Simulation summary

We ran r2SCAN on an In atom (bonded to 6 O; to 5 O without the defect; 2.60 Å from the defect) at an O vacancy holding two H (charge +2; as one H on metal and a hydroxyl; the missing O was bonded to 2 In and 1 Ga; nearest metals Ga at 1.9 Å, In at 2.0 Å, In at 2.3 Å, Ga at 3.3 Å and Zn at 3.6 Å) in a-InGaZnO4 model prepared by cooling at 3 K/ps (remark: not checked against measurements; a learned potential made the glass; without the cell's charged background, about 0.2 eV higher per unit of positive charge; with the core hole its sign may differ) and found that its initial-state In 1s binding-energy shift (relative to its element's mean in the defect-free film) is 0.13 eV and its initial-state In 1s binding-energy shift (relative to the same atom without the defect) is 0.37 eV.